Computed values

compound	symmetry	system	experiment	theory	result
epsilon-gallium telluride	P-6m2	2D slab, 1 ML	GaTe (C2/m): ionisation energy 4.95 eV	r2SCAN+rVV10	ionization potential 5.57 eV
Cs2GeCl6	Fm-3m	(111) surface, 17.7 Å film	-	revPBE	ionization potential 6.49 eV
MgZnTe2	R3m	aluminum incorporated on the zinc sublattice (Al_Zn) (site 1 of 2), sublattice concentration 1/8	-	r2SCAN	substitution energy 1.33 eV
Cd2TiSnO6	R3	antimony incorporated on the cadmium sublattice (Sb_Cd) (site 1 of 2), sublattice concentration 1/8	-	SCAN	computed widest band gap in the vicinity of the Fermi level 1.866 eV; computed energy gap between occupied and unoccupied states 0.000 eV